DFT results

According to HSE06, a Mg-site vacancy in MgO (charge -1, spin 1/2, about C4v symmetry, nucleus: Mg with 6 O at 2.02 to 2.15 Å, 2.15 Å from the atom with the most spin, mean of 4 alike) (remark: HSE06, which gave the structure, may spread the hole too far) has a ²⁵Mg nuclear quadrupole coupling constant of 3.82 MHz, an asymmetry parameter of the electric-field-gradient (EFG) tensor of 0.84, a local spin population from Voronoi analysis of -0.005 electrons, an atomic s spin population ρs (PAW sphere) of -0.001 electrons, a p-projected spin magnetization within the atom's PAW sphere of -0.001 electrons and a d-orbital spin population in the atom's PAW sphere of -0.001 electrons.